Computed values

Task: estimate the r2SCAN with half a core hole result for an O atom (of a hydroxyl; neighbours Ga at 1.81 Å (which has 4 O), Zn at 1.96 Å (4 O); H at 1.034 Å; 1.03 Å from the defect) at interstitial H (charge +1; as a hydroxyl; nearest metals Ga at 2.2 Å, Zn at 2.3 Å, Zn at 2.4 Å, In at 3.1 Å and Ga at 3.1 Å) in a-InGaZnO₄ (low density, 4.75 g/cc) (broadening = 1 eV, energy calibrated to expt. ZnO peak) (remark: such values missed their lab check; a learned potential made the glass; includes a lasting rearrangement of the glass).
Answer: E_onset (O K-edge, σ = 0.25 Mb) 533.48 eV, normalized first moment of the O K-edge XAS spectrum over 528–548 eV 540.39 eV, O K-edge NEXAFS peak position (1st of 3) 537.6 eV, O K-edge absorption peak energy (2nd of 3 peaks) 540.1 eV and E_peak (O K-edge absorption, peak 3 of 3) 542.6 eV